Within r2SCAN, TiTaRhIr (I-4m2) is found to have an absorptive part of the interband relative permittivity at 0.5 eV of 59, an absorptive part of the interband relative permittivity at 0.75 eV of 26, an absorptive part of the interband relative permittivity at 1 eV of 17, an absorptive part of the interband relative permittivity at 1.25 eV of 17, an absorptive part of the interband relative permittivity at 1.5 eV of 17 and an absorptive part of the interband relative permittivity at 2 eV of 24. intermetallic HfRhIrPt (No. 47) was studied in r2SCAN, where its absorptive part of the interband relative permittivity at 3 eV equals 30 and its absorptive part of the interband relative permittivity at 5 eV equals 13.